Computed values

r2SCAN gives half-Heusler TiPdGe a formation energy from the elements of -0.67 eV per atom.